V2OsN (P63/mmc) by r²SCAN → density 11.38 g cm⁻³, energy relative to competing phases 17 meV/atom, cohesion energy 6.39 eV/atom, D(E$_F$) 0.50 per eV per atom
rhombohedral FeO$_7$ReSi (R3, rhombohedral) by r²SCAN+U → formation energy from the elements -2.05 eV/atom
orthorhombic Br$_2$S (Aea2, orthorhombic) by r²SCAN+D4 → volume per atom 32.8 Å^3/atom
orthorhombic europium thulium copper telluride EuTmCuTe$_3$ (Cmcm, orthorhombic) by PBE → formation energy from the elements -1.16 eV/atom
orthorhombic cadmium neptunium oxide CdNpO$_4$ (Cmmm, orthorhombic) by r²SCAN → formation energy from the elements -2.48 eV/atom
tetragonal O$_4$RbScSi (I$\bar{4}$, tetragonal), compare: mixture by LDA → LDA equilibrium volume 17.99 Å^3/atom, formation energy in the local density approximation -3.155 eV/atom
CsReF6 (P-1) by r²SCAN+rVV10 (remark: the magnetic order is undecided) → largest atom-resolved magnetic moment 0.90 μB, μ_0M_s 0.17 T, energy of the lowest non-ferromagnetic order relative to the ferromagnetic state 1 meV per magnetic atom
orthorhombic cesium iron selenide CsFe$_2$Se$_3$ (Cmcm, orthorhombic) by r²SCAN+rVV10 → formation energy from the elements -0.82 eV/atom
orthorhombic BaN$_2$Si (Cmce, orthorhombic) by r²SCAN → B$_0$ 103 GPa
tetragonal potassium silver mercury sulfide KAgHgS$_2$ (I$\bar{4}$m2, tetragonal) by HSE06 → computed minimum direct band gap 1.22 eV
orthorhombic lithium iron titanium oxide LiFeTiO$_4$ (P2$_1$2$_1$2$_1$, orthorhombic) by r²SCAN+U → volume per atom 10.4 Å^3/atom
GdCoNi3B (Cmmm), ion: Ni, by: vacancy, directions: 1 by a learned potential (on structures that it relaxed and DFT didn't) → nickel vacancy migration energy E$_m$ (machine-learning interatomic potential) 1.41 eV